Computed values

crystal  symmetry  system  method  electron affinity (EA) [eV]  lab value
perovskite YGaO₃(100) surface  -  8.3 Å film  DFT-PBEsol  3.53  -
Li₆NCl₃(112̄0) surface  P3̄m1, no. 164  7.2 Å film  DFT-PBEsol  1.83  -
GaAl2PSb2  Cm  (010) surface, 10.5 Å film  DFT-PBEsol  4.40  -
LuH₂O₂Cl(010) surface  P2₁/m, no. 11  3.5 Å film  DFT-HSE06  1.58  -
Bi₂Se₂Te(100) surface  Immm, no. 71  8.5 Å film  DFT (LDA)  4.40  -
InGa₂P₃(100) surface  C2, no. 5  11.8 Å film  DFT-r2SCAN  3.89  -
TiO2-II  Pbcn  (110) surface, 7.0 Å film  DFT-HSE06  4.00  TiO2 (phase not stated): electron affinity 4.8 eV (single crystal, (110) face, derived from measured work function minus bulk Fermi level depth, UPS and conductivity)
AlB2PAs2  Imm2  (100) surface, 8.8 Å film  HLE17  5.30  -
Ag2SnTiS4  Pmn21  (110) surface, 10.5 Å film  DFT-PBEsol  4.20  -
SrO₃(100) surface  Aea2, no. 41  11.7 Å film  DFT-HSE06  0.80  -
ThOHCl  R3̄m, no. 166  isolated sheet, 3 layers  HSE06+D3(BJ)  3.29  -
cesium hexachloroplumbate(IV) (Cs₂PbCl₆)  P3̄m1, no. 164  (101̄0) surface plane, 18.9 Å film  DFT (LDA)  5.00  -